- CuPd9Zr2 (P4/mmm), neutral palladium monovacancy (VPd) (site 4 of 4), calculated in a cell of 24 atoms: rMS-RPBEl density of states within about 0.4 eV of the Fermi level 0.611 states/eV per atom
- Sn5Pd (Fmmm), bismuth incorporated on the tin sublattice (BiSn) (site 1 of 3), substituted fraction x = 1/20: mBEEF density of states within about 0.4 eV of the Fermi level 0.417 states/eV per atom
- NiPt3La2Si4 (P-4m2), neutral platinum monovacancy (VPt) (4-fold site), calculated in a cell of 30 atoms: GGA-PBEsol density of states within about 0.4 eV of the Fermi level 0.534 states/eV per atom
- La8AuZn2 (C2/m): HSE density of states within about 0.4 eV of the Fermi level 0.855 states/eV per atom
- TaWMoP3 (R3), neutral W vacancy, 24-atom cell: GGA-PBEsol density of states within about 0.4 eV of the Fermi level 0.349 states/eV per atom
- Zr3AlN (Cmcm), Sc substituting for Zr (15-fold site), 1 in 18: HSE density of states within about 0.4 eV of the Fermi level 0.437 states/eV per atom
- SnPd8Sb2 (C2/m): HSE density of states within about 0.4 eV of the Fermi level 0.299 states/eV per atom
- HfAgZn (I4mm), neutral H interstitial, 27-atom cell: SCAN+rVV10 density of states within about 0.4 eV of the Fermi level 0.640 states/eV per atom